Simulation summary

formula; system; theory; remark; result
NH2 adsorption on chlorinated rutile-phase TiO2(110) (2.6 Cl_t and 2.6 Cl_br per nm²); molecular adsorption, coverage 0.87 nm⁻²; ωB97M-V//r2SCAN+rVV10; "not checked against measurements; depends on the slab's thickness"; adsorption energy (negative if bound) -1.48 eV
CFO* dissociation to CO* + F* at the (110) surface of molybdenum; -; rev-vdW-DF2; not checked against measurements; reaction energy (each species adsorbed separately) -1.31 eV
amorphous In-Ga-Zn-O (In:Ga:Zn = 4:1:1); "Ga atom (bonded to 4 O and 1 H; to 5 O without the defect; 1.93 Å from the defect) at an O vacancy holding one H (charge +1; as H on metal; the missing O was bonded to 2 In and 2 Ga; nearest metals Ga at 1.8 Å, Ga at 2.0 Å, In at 2.3 Å, In at 2.4 Å and Ga at 3.4 Å)"; HSE06 on r2SCAN geometries; "such values missed their lab check; a learned potential made the glass"; quadrupole coupling C_Q of ⁷¹Ga 38.4 MHz
gas-phase reaction VCl3(NEt2) → VCl3 + NEt2; -; ωB97M(2)//PBE0-D3(BJ); not checked against measurements; bond dissociation enthalpy at 298 K 299.5 kJ/mol
amorphous Ta2O5 surface with an OH density of 4.7 nm⁻²; "bis(ethylcyclopentadienyl)ruthenium adsorbed on a full inhibitor layer of butylphosphonic acid (bound by BuPO3H2 + OH* → PC4H10O3* + H2O; 4.7 per nm²), less one molecule per cell,, slab cell with a surface area of 1.27 nm²"; HSE06-D3(BJ)//r2SCAN+rVV10; "not checked against measurements; one patch of a glass that a learned potential made; the reference layer relaxed to a lower form; the slab has a lower form"; molecular adsorption energy (negative if bound) -0.78 eV
CH3CH2CH2_ads → CH3CHCH2_ads + H_ads step on the Ru/Si-terminated surface of CsCl-type RuSi(110); -; RPBE//rev-vdW-DF2; -; activation barrier from the adsorbed reactant 0.83 eV
SiH3-SiH3 + NH3 reaction in water (Si–Si cleavage, cluster model of Si); with 3 extra water molecules treated explicitly, 1 mol L⁻¹ etchant, direct pathway involving no adduct; ωB97M-V/C-PCM//B3LYP-D4; this method missed its lab check; "Gibbs energy barrier at 25 °C (largest rise from the reactants or any minimum reached first) 147.0 kJ/mol; log10 of the Eyring rate per bond in s⁻¹ (25 °C, 1 mol/L of etchant) -13.0"
amorphous Al2O3 with 7.2 OH per nm²; "reaction C4H10O3P* + H* → BuPO3H2 at a full inhibitor layer of butylphosphonic acid (bound by BuPO3H2 + OH* → PC4H10O3* + H2O; 5.4 per nm²), 1.11 nm² cell"; HSE06-D3(BJ)//r2SCAN+rVV10; "r2SCAN+rVV10 missed its lab check on layers' densities and losses; one patch of a glass that a learned potential made; other bonds change too; the slab has a lower form"; reaction energy (to the separated products) 1.03 eV
SiO2 (amorphous, ordinary density, from bond switching); one Ar atom, at the minimum-energy site of one simulation cell, centre 3.2 Å from the closest atom of the guest-free glass, closest contact Ar···O = 3.22 Å; rev-vdW-DF2 on r2SCAN+rVV10 geometries; "not checked against measurements; the glass is a bond-switching model"; solution energy (from the free gas, negative if bound) -0.23 eV
dissociative electron attachment to gas-phase CH2BrI yielding I⁻ and CH2Br; -; r2SCAN-D4//ωB97X-D3(BJ); not checked against measurements; thermochemical threshold energy at 0 K -1.03 eV
the reaction CH2C(O)CCO* → CHC(O)CCO* + H* on Ir(211); -; rev-vdW-DF2; -; "C-H distance in the transition state (breaking bond) 1.48 Å; magnitude of the transition state's imaginary frequency (rigid slab) 742 cm-1; net Bader charge on the adsorbate in the transition state -0.60 e; zero-point correction to the forward barrier -0.15 eV"
bilayer of GaSe-type Ga2SSe (Se-Ga-Ga-S from the bottom) on H-MoTe2 in AbA AccA stacking; stacking written from the bottom layer up, anion sites capitalized, lattice mismatch fully accommodated by strain; optB86b-vdW; "not checked against measurements; sensitive to the choice of valence shells"; "energy relative to AbA BaaB stacking 74.44 meV per unit cell; interlayer spacing between the facing atomic planes 3.967 Å"